Calculated properties

Within r2SCAN+rVV10, copper in an interstitial position (Cu_{i}) in orthorhombic Cd4SeS3 in Pmn21, #31 is found to have a ΔV on adding one Cu atom of 15.9 Å3 and a Cu-induced change in net cell magnetic moment (one atom added) of 0.00 μB.